DFT results

With DFT (r2SCAN), we obtain for hexagonal MnPt₆Ti in #194 a mean Bader charge (Ti) of 1.69 e, a mean Bader charge (Mn) of 1.13 e and a mean Bader charge (Pt) of -0.47 e. Calculations on monoclinic PdRh₅V₆ in #6 with DFT (r2SCAN) yield a mean Bader charge (V) of 1.04 e, a mean Bader charge (Rh) of -1.06 e and a mean Bader charge (Pd) of -0.93 e. Calculations on Ba3Sn2MoO9 in C2/m with r²SCAN+U yield a mean Bader charge (Ba) of 1.58 e, a mean Bader charge (Sn) of 2.59 e, a mean Bader charge (Mo) of 2.34 e and a mean Bader charge (O) of -1.36 e. With DFT (r2SCAN), we obtain for tetragonal Mg₂PdPt₃Si₄ in #115 a mean Bader charge (Mg) of 1.66 e, a mean Bader charge (Pd) of -0.66 e, a mean Bader charge (Pt) of -2.10 e and a mean Bader charge (Si) of 0.91 e. With DFT (r2SCAN), we obtain for tetragonal CuRu₅Si₄ in #123 a mean Bader charge (Ru) of -0.72 e, a mean Bader charge (Cu) of 0.11 e and a mean Bader charge (Si) of 0.88 e. With DFT (r2SCAN), we obtain for tetragonal Mg₂RhSi₂ in #127 a mean Bader charge (Mg) of 1.62 e, a mean Bader charge (Rh) of -1.38 e and a mean Bader charge (Si) of -0.93 e. Calculations on tetragonal Pd₃TiZn₂ in #123 with DFT (r2SCAN) yield a mean Bader charge (Ti) of 1.34 e, a mean Bader charge (Pd) of -0.74 e and a mean Bader charge (Zn) of 0.44 e. With DFT (r2SCAN), we obtain for tau-Al₂B₆Co₂₁ a mean Bader charge (Co) of -0.05 e, a mean Bader charge (Al) of 1.99 e and a mean Bader charge (B) of -0.48 e. Calculations on TlPbInCl6 in P312 with r²SCAN+rVV10 yield a mean Bader charge (Tl) of 0.79 e, a mean Bader charge (Pb) of 1.34 e, a mean Bader charge (In) of 1.75 e and a mean Bader charge (Cl) of -0.65 e. Calculations on monoclinic In₂PSr₆ in #14 with DFT (r2SCAN) yield a mean Bader charge (Sr) of 1.16 e, a mean Bader charge (In) of -2.41 e and a mean Bader charge (P) of -2.16 e. With DFT (r2SCAN), we obtain for tetragonal MnPt₄Sn₃Sr₂ in #115 a mean Bader charge (Sr) of 1.45 e, a mean Bader charge (Mn) of 0.80 e, a mean Bader charge (Pt) of -1.31 e and a mean Bader charge (Sn) of 0.51 e. With DFT (r2SCAN), we obtain for orthorhombic C₄Er₂Fe in #72 a mean Bader charge (Er) of 1.84 e, a mean Bader charge (Fe) of 0.62 e and a mean Bader charge (C) of -1.08 e. Calculations on tetragonal Cu₄Zn₄Zr in #139 with DFT (r2SCAN) yield a mean Bader charge (Zr) of 1.51 e, a mean Bader charge (Cu) of -0.38 e and a mean Bader charge (Zn) of 0.01 e. Calculations on tetragonal AuSrZn₃ in #107 with DFT (r2SCAN) yield a mean Bader charge (Sr) of 1.42 e, a mean Bader charge (Au) of -1.16 e and a mean Bader charge (Zn) of -0.09 e. With DFT (r2SCAN), we obtain for cubic O₈Pd₇ in #200 a mean Bader charge (Pd) of 1.00 e and a mean Bader charge (O) of -0.88 e. Calculations on tetragonal IrK₂O₄Ra in #119 with DFT (r2SCAN) yield a mean Bader charge (K) of 0.83 e, a mean Bader charge (Ra) of 1.62 e, a mean Bader charge (Ir) of 1.36 e and a mean Bader charge (O) of -1.16 e. Calculations on rhombohedral AgB₂Br₈K in #148 with r²SCAN+rVV10 yield a mean Bader charge (K) of 0.88 e, a mean Bader charge (Ag) of 0.56 e, a mean Bader charge (B) of 1.50 e and a mean Bader charge (Br) of -0.56 e. With DFT (r2SCAN), we obtain for NaCd2AlO4 in I-42m a mean Bader charge (Na) of 0.87 e, a mean Bader charge (Cd) of 1.21 e, a mean Bader charge (Al) of 2.55 e and a mean Bader charge (O) of -1.46 e. Calculations on cubic Co₄ScTa in #216 with DFT (r2SCAN) yield a mean Bader charge (Sc) of 1.51 e, a mean Bader charge (Ta) of 0.89 e and a mean Bader charge (Co) of -0.60 e. Calculations on tetragonal B₄Ir₄Sr in #86 with DFT (r2SCAN) yield a mean Bader charge (Sr) of 1.43 e, a mean Bader charge (Ir) of -0.52 e and a mean Bader charge (B) of 0.16 e. With DFT (r2SCAN), we obtain for rhombohedral Ag₈BiSe₆ in #148 a mean Bader charge (Ag) of 0.27 e, a mean Bader charge (Bi) of 1.16 e and a mean Bader charge (Se) of -0.55 e. With DFT (r2SCAN), we obtain for orthorhombic In₂Sc₅Te₂ in #64 a mean Bader charge (Sc) of 1.41 e, a mean Bader charge (In) of -1.91 e and a mean Bader charge (Te) of -1.61 e. Calculations on orthorhombic MgSiYb in #62 with DFT (r2SCAN) yield a mean Bader charge (Yb) of 1.28 e, a mean Bader charge (Mg) of 1.48 e and a mean Bader charge (Si) of -2.76 e. With r²SCAN+U, we obtain for monoclinic Co₂O₁₂RuSr₆ in #12 a mean Bader charge (Sr) of 1.60 e, a mean Bader charge (Co) of 1.60 e, a mean Bader charge (Ru) of 2.07 e and a mean Bader charge (O) of -1.24 e. With DFT (r2SCAN), we obtain for Nb6WIn in Pm-3 a mean Bader charge (Nb) of 0.36 e, a mean Bader charge (W) of -1.23 e and a mean Bader charge (In) of -0.92 e. Calculations on monoclinic Mg₄MnS₅ in #12 with DFT (r2SCAN) yield a mean Bader charge (Mg) of 1.71 e, a mean Bader charge (Mn) of 1.30 e and a mean Bader charge (S) of -1.63 e. With DFT (r2SCAN), we obtain for monoclinic digallium triselenide a mean Bader charge (Ga) of 1.06 e and a mean Bader charge (Se) of -0.71 e. With DFT (r2SCAN), we obtain for rhombohedral ordered Sr₂NBr₀.₈Cl₀.₂ in #166 a mean Bader charge (Sr) of 1.43 e, a mean Bader charge (N) of -2.02 e, a mean Bader charge (Br) of -0.85 e and a mean Bader charge (Cl) of -0.87 e. With DFT (r2SCAN), we obtain for orthorhombic ordered CaIn₀.₅Al₀.₅ in #38 a mean Bader charge (Ca) of 1.32 e, a mean Bader charge (In) of -1.63 e and a mean Bader charge (Al) of -1.02 e. Calculations on Mg6CuIn3 in P21/m with DFT (r2SCAN) yield a mean Bader charge (Mg) of 1.32 e, a mean Bader charge (Cu) of -2.65 e and a mean Bader charge (In) of -1.76 e. With r²SCAN+rVV10, we obtain for Ba8PdBi5 in I-4 a mean Bader charge (Ba) of 1.23 e, a mean Bader charge (Pd) of -1.36 e and a mean Bader charge (Bi) of -1.69 e. Calculations on tetragonal Rh₆SnW in #123 with DFT (r2SCAN) yield a mean Bader charge (W) of 1.18 e, a mean Bader charge (Rh) of -0.34 e and a mean Bader charge (Sn) of 0.85 e.